Relaxed structures from a DFT study of the aqueous cleavage of the Si-O bond of Si(OSiH3)2(OH)-OH (a cluster model of SiO2) by water (helped by H3PO4); 3 further explicit waters

They can include metastable forms and fragments. Learned potentials proposed many of the starting structures.

The reactants' complex (19 H, 12 O, 1 P and 3 Si atoms, singlet), relaxed in B3LYP-D4 in a continuum of water:
35
pbc="F F F"
O -0.329 -1.555 1.247
Si -0.94 -1.776 -0.241
O -1.837 -0.45 -0.633
Si -2.225 0.47 -1.963
O -1.894 -3.082 -0.194
Si -3.412 -3.718 -0.13
O 0.175 -2.049 -1.394
O 3.482 -0.17 0.609
O -0.608 2.612 1.573
P 0.709 1.985 1.028
O 1.744 3.123 1.311
O 1.088 0.67 1.64
O 0.508 1.859 -0.529
O -2.621 1.023 1.644
O 1.967 -0.035 -1.618
O 4.181 2.479 0.763
H 0.198 -0.729 1.419
H -1.065 0.568 -2.875
H -2.626 1.805 -1.475
H -3.359 -0.169 -2.672
H -3.759 -4.022 1.278
H -3.425 -4.964 -0.929
H -4.387 -2.75 -0.686
H 0.869 -1.357 -1.54
H 3.915 -0.951 0.985
H 2.658 -0.019 1.132
H -1.416 1.982 1.621
H 2.671 -0.173 -0.933
H 1.073 1.16 -0.988
H -2.61 0.48 2.448
H -2.431 0.4 0.911
H 2.717 2.9 1.079
H 2.421 0.159 -2.453
H 4.107 1.497 0.674
H 4.46 2.798 -0.11

The products' complex (19 H, 12 O, 1 P and 3 Si atoms, singlet), relaxed in B3LYP-D4 in a continuum of water:
35
pbc="F F F"
O 0.661 0.88 -1.262
Si -0.888 0.354 -1.239
O -1.381 -0.075 -2.72
Si -1.457 -1.268 -3.859
O -0.956 -0.977 -0.274
Si -1.987 -1.729 0.793
O 2.425 -0.701 -2.401
O -1.271 1.47 3.346
O 2.684 1.328 3.249
P 1.994 0.666 2.122
O 1.701 1.738 0.988
O 2.856 -0.484 1.493
O 0.634 -0.037 2.468
O -1.849 1.533 -0.689
O -0.793 3.117 1.222
O 1.657 -2.114 -0.161
H 1.347 0.33 -1.752
H -2.419 -0.84 -4.898
H -0.114 -1.462 -4.456
H -1.909 -2.532 -3.231
H -1.189 -2.731 1.53
H -2.571 -0.736 1.72
H -3.068 -2.399 0.033
H 2.289 -1.412 -1.736
H -1.053 1.88 4.197
H -0.106 0.558 2.844
H -1.223 2.199 2.682
H 1.343 1.382 0.116
H 2.386 -1.124 0.865
H 2.095 -1.065 -3.238
H -1.508 2.152 0.008
H 0.165 2.917 1.183
H -0.874 4.081 1.151
H 0.713 -1.848 -0.187
H 1.667 -3.051 0.09

An intermediate (19 H, 12 O, 1 P and 3 Si atoms, singlet), relaxed in B3LYP-D4 in a continuum of water:
35
pbc="F F F"
O 0.345 3.002 -1.03
Si 0.606 1.464 -0.483
O 2.289 1.419 -0.669
Si 3.382 0.532 -1.509
O 0.629 1.235 1.177
Si 2.007 1.106 2.121
O 0.284 0.127 -1.395
O -2.251 -2.455 -0.833
O -0.8 -1.929 2.275
P -1.981 -0.9 2.39
O -1.392 0.509 2.795
O -2.524 -0.663 0.928
O -2.984 -1.33 3.386
O 0.426 -2.204 0.006
O -2.014 -0.472 -2.74
O -1.472 1.562 -0.281
H 1.163 3.459 -1.278
H 4.734 1.023 -1.147
H 3.189 0.688 -2.973
H 3.289 -0.91 -1.167
H 1.505 0.931 3.503
H 2.809 -0.079 1.744
H 2.823 2.337 2.049
H -0.589 -0.006 -1.835
H -2.222 -1.865 -1.623
H -2.459 -1.445 0.241
H -0.284 -1.977 1.4
H -0.693 0.855 2.172
H 0.498 -1.372 -0.525
H 1.312 -2.595 0.031
H -1.312 -2.682 -0.67
H -2.737 0.175 -2.706
H -1.871 -0.648 -3.683
H -1.913 0.774 0.12
H -1.793 2.334 0.211

An intermediate (19 H, 12 O, 1 P and 3 Si atoms, singlet), relaxed in B3LYP-D4 in a continuum of water:
35
pbc="F F F"
O -0.896 -0.531 -0.771
Si -0.348 -0.983 0.719
O 1.233 -0.851 1.065
Si 2.748 -0.231 1.015
O -1.388 -1.706 1.748
Si -2.055 -1.585 3.249
O -0.674 0.675 1.494
O 0.039 -2.703 0.009
O 0.728 2.448 0.33
P 0.182 2.717 -1.05
O -1.176 2.117 -1.334
O 0.172 4.308 -1.213
O 1.215 2.277 -2.178
O -2.888 1.868 0.787
O 2.061 -2.641 -1.599
O 1.015 -0.339 -2.741
H 0.249 -0.512 -2.144
H 3.696 -1.32 1.352
H 2.886 0.854 2.014
H 3.056 0.287 -0.336
H -2.727 -2.871 3.542
H -3.05 -0.486 3.283
H -0.999 -1.327 4.257
H -1.604 1.049 1.361
H -0.704 -3.186 -0.389
H 0.823 -2.742 -0.645
H -0.063 1.415 1.117
H -1.143 0.417 -0.923
H -0.157 4.623 -2.072
H -2.417 2.069 -0.06
H -3.628 1.292 0.541
H 2.115 -3.382 -2.222
H 1.845 -1.849 -2.145
H 1.174 1.305 -2.42
H 0.679 -0.474 -3.642
